Computed values

Crystal, Case, Method, Maximum H–In–O valence angle [°]
gaseous InH3(OH2), name: aquatrihydridoindium, ωB97X-D3(BJ), 100